compound & space group & system & theory & surface formation energy [J m⁻²] \\
\hline
Ca6CBi2 & P-3m1 & (0001) surface & r2SCAN & 0.47 \\
NbNS & R$\bar{3}$m, rhombohedral & (0001) face & r2SCAN & 0.03 \\